When the band of the C-C stretch of CH bonded to two C and Ru (mixed with the bend of CH bonded to two C and Ru; the higher in wavenumber of 2 such; 2 modes per cell) at the reacting site after the step O-H* + RuCp2 → O-Ru(C5H5)* + CpH on OH-terminated α-cristobalite SiO₂(101) with 4.9 single Si-OH groups per nm² (1.6 nm² cell) is calculated with r²SCAN+rVV10 (remark: not checked against measurements; the product may have lower forms), the infrared intensity (per cell, field normal to the surface) is 0.6 km/mol.